Computed values

Formula; Symmetry; Functional; Remark; Volume [A^3/atom]
CuAu-ordered Ga2PAs; P-4m2; DFT-PBE; -; 22
orthorhombic BaSrZr2O6; Pmm2; rigid-ion Morse (force field); doubtful; 15